Calculated properties

trisodium borate (No. 11)
functional: r2SCAN
density: 2.37 g/cm³
energy above competing phases: 45 meV/atom
cohesive energy: 4.66 eV/atom